HSE06@PBE predicts that Li2TaNbO6 (space group R3) ((0001) plane strained biaxially by +2.25%) has a calculated minimum direct band gap of 5.405 eV.
r2SCAN predicts that Al3InN4 (space group Pm-3m) (at 9 GPa) has a calculated minimum direct band gap of 4.516 eV.
GLLB-SC gives a sheet of SnBiSbS4 a calculated minimum direct band gap of 1.327 eV.
RPBE predicts that Ca2SiO4 (space group P21/c) has a calculated minimum direct band gap of 5.162 eV.